[r2SCAN] Na4MoO5 (P21/c): net magnetization = 0.00 μB per atom
[r2SCAN] ordered Hf₀.₅Ti₀.₅N (P6₃/mmc, hexagonal): shear modulus G = 178 GPa, elastic modulus = 437 GPa
[Boltzmann equation in r2SCAN] CeHfSbO6 (P312), temperature: 300 (remark: without scattering by spins): average κL at 300 K (BTE, r2SCAN) = 7.25 W/mK, lowest directional κL at 300 K (r2SCAN) = 5.70 W/mK, κL,max/κL,min at 300 K (r2SCAN, BTE) = 1.41
[vdW-DF-cx] MgAs₂Te₄ (R3̄m, rhombohedral): atomic volume = 27.2 A^3/atom
[derived from AMSET without the carriers' screening of phonons (r2SCAN's bands fitted to HSE06's, with spin-orbit coupling), and from the phonons' Boltzmann equation (r2SCAN+rVV10)] HgAsP (C222₁, orthorhombic), temperature: 300: peak p-type ZT at 600 K with the lattice thermal conductivity scaled from 300 K = 0.71
[AMSET without the carriers' screening of phonons (r2SCAN's bands fitted to HSE06's, with spin-orbit coupling)] Mg₃AsP (P3m1, trigonal), temperature: 900, bands: hse06, carriers: electrons, doping: 19: electron mobility at 900 K (AMSET) = 22 cm² V⁻¹ s⁻¹, second-best-axis μn at 900 K computed with AMSET = 21 cm² V⁻¹ s⁻¹, POP share of the total electron scattering rate at 900 K (pure crystal) = 93 %, inverse electron lifetime due to polar phonons in the impurity-free crystal at 900 K = 222.7 per ps, μe (n = 10¹⁹ cm⁻³, 900 K, AMSET) = 21 cm² V⁻¹ s⁻¹, electron conductivity σn at 900 K (10¹⁹ electrons/cm³, AMSET) = 34 S/cm
[r2SCAN] In3O (P-3m1): crystallographic density Dx = 7.08 g cm⁻³, cohesive energy (E_coh) = 3.25 eV per atom, density of states at the Fermi level = 0.27 per eV per atom
[r2SCAN] KSrHg₂Sb₂ (P3̄m1, trigonal): K0 = 24 GPa
[r2SCAN] Dy3Er3Pb2B2 (R-3m) (remark: 4f moments left out): net magnetization = 0.00 μB per atom
[HSE06] Zn₃Ga₄P₆ (C222, orthorhombic): atomic volume = 19.7 A^3/atom
[AMSET without the carriers' screening of phonons (r2SCAN's bands fitted to HSE06's, with spin-orbit coupling)] Y₃AlTe₄Se₂ (Cmc2₁, orthorhombic), temperature: 900, bands: hse06, carriers: holes, doping: 19: AMSET-predicted Seebeck coefficient α at nh = 10¹⁹ cm⁻³ and T = 900 K = 393 μV K⁻¹, maximum p-type power factor at 900 K from AMSET = 7.5 μW/(cm K²), p-type PF_max (AMSET, best axis, 900 K) = 18.0 μW/(cm K²), thermoelectric power factor (PF) anisotropy ratio, best/worst axis, with hole doping optimized for the best axis (AMSET, T = 900 K) = 133.2, dimensionless figure of merit at 900 K, optimized over hole concentration, for an assumed phonon thermal conductivity = 0.54
[r2SCAN] Hf2Ta2CN3 (R-3m), (01-18) surface: γ_surf = 1.57 J/m^2
[r2SCAN] Sc₅As₄Se (I4/m, tetragonal): atomic volume = 20.5 A^3/atom
[r2SCAN+U] Ni11O18 (C2/m): atomic volume = 10.2 A^3/atom
[r2SCAN] YCuTe₂ (P3m1, trigonal): K0 = 54 GPa
[r2SCAN] ordered LiIn₀.₅Al₀.₅(0001) surface (R3̄m, rhombohedral): E_vac − EF = 3.29 eV
[r2SCAN] PtAl₄ (C2/m, monoclinic): K0 = 118 GPa
[r2SCAN+rVV10] Ta3As2 (I4/mmm): photon-energy span of the hyperbolic band = 0.00 eV, chroma C* = 2, lightness L* = 78, CIELAB a* = -1, b* color value (+ yellow, − blue) = 2, smallest principal value of ħω_p = 3.37 eV
[Boltzmann equation in the hybrid HSE06] ZnBe₄Te₄Se (R3m, rhombohedral), temperature: 300: orientationally averaged κph at T = 300 K from the BTE with HSE06 force constants = 30.55 W/mK, smallest principal value of the HSE06 BTE lattice thermal conductivity tensor at 300 K = 18.88 W/mK, ratio of largest to smallest principal lattice thermal conductivity at 300 K from the phonon Boltzmann equation at the HSE06 level = 1.93, average phonon linewidth-to-frequency ratio at 300 K from the Boltzmann transport equation with HSE06 = 0.40 %, relative weight of the Wigner coherence term in κ_lat at 300 K (BTE with the HSE06 hybrid functional) = 0.00 %
[Boltzmann transport at a constant relaxation time (r2SCAN's bands fitted to HSE06's, with spin-orbit coupling)] SnSb₂Te₄ (R3̄m, rhombohedral), temperature: 600, bands: hse06: undoped Seebeck coefficient at 600 K = 81 μV K⁻¹
[r2SCAN+rVV10] alpha-V₂O₅ (Pmmn, orthorhombic), temperature: 300: r2SCAN BTE lattice thermal conductivity along c at 300 K = 3.67 W/mK [experimental value: thermal conductivity 4.4 W/(m K) (298 K)]
[r2SCAN] Mg₅ZnSn₆Sb₁₂ (I4̄, tetragonal): atomic volume = 34.2 A^3/atom
[r2SCAN] TcAlSi (P4/nmm, tetragonal): net magnetization = 0.00 μB per atom
[r2SCAN+D4] GeSe (P3m1, trigonal): shear modulus G = 15 GPa, elastic modulus = 36 GPa
[r2SCAN] Ti₃CN₂ (C2/c, monoclinic): bulk resistivity at room temperature = 16.0 micro-ohm cm
[isotropic Eliashberg theory in r2SCAN] Sc4GeS3 (R-3m), spin-orbit: if heavy: isotropic Eliashberg Tc (r2SCAN, SOC-corrected where applicable) = 1.5 K
[r2SCAN+rVV10, from the optical spectrum] PtAuTe₄ (C2/m, monoclinic): Drude plasma energy ħω_p = 4.79 eV
[r2SCAN] Hf₄B₂BiS (P6̄m2, hexagonal): formation energy from the elements = -0.96 eV per atom
[r2SCAN+U] Fe₆O₇ (P2₁/c, monoclinic): shear modulus G = 37 GPa, elastic modulus = 102 GPa
[r2SCAN+rVV10] CdTe2 (Pa-3): formation energy from the elements = -0.31 eV per atom
[r2SCAN] Hf₃SnO₈ (Immm, orthorhombic): crystallographic density Dx = 8.68 g cm⁻³, formation energy ΔEcp relative to the most competing phases = 46 meV atom⁻¹, cohesive energy (E_coh) = 7.03 eV per atom
[r2SCAN] SrCaCo₂N₂ (P4/mmm, tetragonal): atomic volume = 16.3 A^3/atom